Q: What does r2SCAN with HSE06 band edges give for the LaGa2/Ge(100) contact (remark: this method failed its lab check)?
A: The barrier height ΦBn is 0.32 eV and the barrier height ΦBp is 0.33 eV.

Task: estimate the r2SCAN+rVV10 with HSE06 band edges result for Zn(0001) deposited on zinc blende-type SiC(110).
Answer: barrier height ΦBn 0.58 eV

Task: estimate the r2SCAN+rVV10 with HSE06 band edges result for TiN(001) on Al2O3(11−20) (corundum structure).
Answer: barrier height ΦBn 2.62 eV

Q: What does r2SCAN+rVV10 with HSE06 band edges give for hexagonal V2AlC(0001)/orthorhombic Ta3N5(110) (remark: this method failed a lab check: a barrier's change between two metals on one substrate)?
A: The barrier height ΦBn is 0.33 eV and the barrier height ΦBp is 1.91 eV.

Task: estimate the r2SCAN meta-GGA result for Sb-doped WSi2(110)/Si(001) interface (Sb on Si site) (1.12·10¹⁴ at./cm²) (remark: a nearly equal site gives another shift; an idealized interface; this method failed its lab check).
Answer: electron SBH 0.45 eV and hole Schottky barrier height 0.33 eV

Task: estimate the r2SCAN with HSE06 band edges result for the NbSn2/4H-SiC(000-1) contact (remark: this method failed its lab check).
Answer: barrier height ΦBn 2.17 eV and barrier height ΦBp 0.96 eV

Task: estimate the r2SCAN with HSE06 band edges result for PdTe on Ge(001) (remark: this method failed its lab check).
Answer: barrier height ΦBn 0.65 eV and barrier height ΦBp 0.00 eV

Q: What does r2SCAN with HSE06 band edges give for the Sb/GaAs(100) contact (remark: this method failed a lab check: a barrier's change between two contacts on one III–V crystal; this method failed a lab check: a barrier's change between two nitrides or other such compounds on Si or Ge)?
A: The barrier height ΦBn is 0.73 eV and the barrier height ΦBp is 0.50 eV.
As measured, Sb on GaAs has a Schottky barrier for electrons of 0.86 eV (300 K, n-type, highest reported value) and a Schottky barrier for holes of 0.46 eV (p-type, 3.0 ML Ga interlayer).

Task: estimate the r2SCAN+rVV10 with HSE06 band edges result for Sr(111) deposited on SrHfO3(001).
Answer: barrier height ΦBn 0.85 eV

Q: What does r2SCAN with HSE06 band edges give for YSb on β-Ga2O3(100) (remark: this method failed its lab check)?
A: The barrier height ΦBn is 0.29 eV and the barrier height ΦBp is 3.90 eV.

Q: What does r2SCAN with HSE06 band edges give for the Pt/AlGaN2(10-10) contact (remark: this method failed its lab check)?
A: The barrier height ΦBn is 2.28 eV and the barrier height ΦBp is 1.91 eV.

Q: What does HSE06 hybrid DFT give for aluminum contact on silicon, Al(001)/Si(001), with phosphorus replacing silicon at the interface (1.69·10¹⁴ at./cm²) (remark: a lone dopant may differ; an idealized interface; the same calculation in r2SCAN failed its lab check)?
A: The electron SBH is 0.72 eV and the hole Schottky barrier height is 0.43 eV.

Q: What does r2SCAN with HSE06 band edges give for PdSi on Cd2SeTe(110) (remark: this method failed a lab check: a barrier's change between two contacts on one III–V crystal; this method failed a lab check: a barrier's change between two nitrides or other such compounds on Si or Ge)?
A: The barrier height ΦBn is -0.11 eV and the barrier height ΦBp is 1.20 eV.

Task: estimate the r2SCAN+rVV10 with HSE06 band edges result for monolayer InSe in contact with Sb(01-12) (remark: this method failed a lab check: a barrier's change between two contacts, against spectra).
Answer: barrier height ΦBn 0.298 eV and barrier height ΦBp 2.114 eV

Q: What does r2SCAN+rVV10 with HSE06 band edges give for AlB2-type YSi2(11-20)/hexagonal CdS(10-10) (remark: this method failed a lab check: a barrier's change between two metals on one substrate)?
A: The barrier height ΦBn is 0.16 eV and the barrier height ΦBp is 2.03 eV.

Q: What does r2SCAN+rVV10 with HSE06 band edges give for orthorhombic Cu2GeTe3(101)/trigonal HfSe2(0001) (remark: this method failed a lab check: a barrier's change between two metals on one substrate)?
A: The barrier height ΦBn is 0.22 eV and the barrier height ΦBp is 0.78 eV.

Q: What does r2SCAN+rVV10 with HSE06 band edges give for B2 HoRh(111)/α-B6O(0001) (remark: this method failed a lab check: a barrier's change between two metals on one substrate; 4f levels left out)?
A: The barrier height ΦBn is 0.32 eV and the barrier height ΦBp is 2.49 eV.

Q: What does r2SCAN with HSE06 band edges give for the VNi2/diamond(100) contact (remark: this method failed its lab check)?
A: The barrier height ΦBn is 4.44 eV and the barrier height ΦBp is 0.86 eV.

Q: What does r2SCAN+rVV10 with HSE06 band edges give for tetragonal SrGa4(112)/delafossite CuCrO2(1-102) (remark: this method failed a lab check: a barrier's change between two metals on one substrate)?
A: The barrier height ΦBn is 1.91 eV and the barrier height ΦBp is 1.35 eV.

Q: What does r2SCAN+rVV10 with HSE06 band edges give for fcc Pd(111)/tetragonal TeO2(101) (remark: this method failed a lab check: a barrier's change between two metals on one substrate)?
A: The barrier height ΦBn is 1.91 eV and the barrier height ΦBp is 2.21 eV.

Task: estimate the r2SCAN with HSE06 band edges result for the Zr2Si/Si(100) contact, with interfacial Pt (remark: this method failed its lab check).
Answer: barrier height ΦBn 0.45 eV and barrier height ΦBp 0.67 eV

Q: What does r2SCAN with HSE06 band edges give for Cu2Sb on β-Ga2O3(100) (remark: this method failed its lab check)?
A: The barrier height ΦBn is 0.94 eV and the barrier height ΦBp is 3.25 eV.

Task: estimate the r2SCAN+rVV10 with HSE06 band edges result for Pd(111) deposited on Nb2O5(111).
Answer: barrier height ΦBn 1.10 eV

Task: estimate the r2SCAN+rVV10 with HSE06 band edges result for Pm-3m SmRh(100) on Pnma GaO2H(100) (remark: this method failed a lab check: a barrier's change between two metals on one substrate; 4f levels left out).
Answer: barrier height ΦBn 0.36 eV and barrier height ΦBp 5.16 eV